Computed values

According to r2SCAN+rVV10, one He atom in normal-density SiO2 continuous random network generated by bond switching (at one cell's bottleneck, in a ring of 11 Si and 11 O atoms, centred 2.53 Å from the nearest atom of the undisturbed glass, closest contact He to O 2.57 Å, at the transition state) (remark: the glass is a bond-switching model) has a net Bader charge of the helium atom of -0.01 e, a greatest distance moved by any atom of the glass of 0.04 Å and a glass strain energy of 0.01 eV.
At the transition-state theory on optB88-vdW//r2SCAN+rVV10 (no better than guessing on published processes) level, the initial uptake of Mo(CO)6 with no inhibitor on bare Mo(110) versus amorphous Si3N4 with 4.3 F and 4.3 NH per nm² (precursor at 10 Pa) (remark: r2SCAN+rVV10 missed its lab check on sticking probabilities; first steps on ideal surfaces, not a film's selectivity; one patch of a glass that a learned potential made; the slab has a lower form; this approach missed its lab check on selectivity; uptake on Mo(110) may be too high) shows a log10 of the uptake rate on Mo(110) over that on fluorinated Si3N4 (150 °C) of 12.3, a log10 of the uptake rate on Mo(110) over that on fluorinated Si3N4 (250 °C) of 10.6 and a log10 of the uptake rate on Mo(110) over that on fluorinated Si3N4 (350 °C) of 9.5.